crystal	space group	case	theory	result
TiMgLuH₇	Pm, no. 6	-	r2SCAN+rVV10	mass density 4.97 g/cm³; decomposition energy (negative if stable) 60 meV/atom; cohesive energy per atom 3.25 eV per atom; DOS at EF 0.09 per eV per atom
Ga₂ZnNiCo₂(0001) slab	P3̄m1, no. 164	-	DFT (r2SCAN)	surface energy per unit area 1.94 J m-2
Mn2CrWO6	P1	-	r2SCAN+U	B0 163 GPa
Hf3Zn11	Immm	(010) surface	DFT (r2SCAN)	electron work function 4.25 eV